crystal & space group & functional & K$_{0}$ [GPa] \\
\hline
Ta$_{7}$Se$_{4}$S$_{9}$ & R3, #146 & r2SCAN+rVV10 & 77 \\
Mn4MoN5 & P63/mmc & DFT (r2SCAN) & 214 \\
Nb$_{3}$HfSe$_{2}$ & Cm, #8 & r2SCAN+rVV10 & 95 \\
Ni$_{4}$ScThLa$_{2}$ & Pmm2, #25 & DFT (r2SCAN) & 61 \\
Sr$_{3}$SiO & Pnma, #62 & DFT (r2SCAN) & 50 \\
Ni$_{2}$Al$_{2}$O$_{9}$As$_{2}$ & P2$_{1}$/m, #11 & r2SCAN+U & 135 \\
Ni2Pd5O12 & P2/m & r2SCAN+U & 86 \\
Mn$_{2}$Ca$_{3}$Si$_{4}$O$_{14}$ & C2/c, #15 & r2SCAN+U & 98 \\
TaGaO$_{4}$ & C2/m, #12 & DFT (r2SCAN) & 198 \\
Pd$_{6}$SrNaSi & F-43m, #216 & DFT (r2SCAN) & 107 \\
Sn$_{15}$TcGe$_{31}$Si$_{16}$S & P1, #1 & DFT (r2SCAN) & 67 \\
VMg$_{3}$O$_{4}$ & Pm-3m, #221 & r2SCAN+U & 172 \\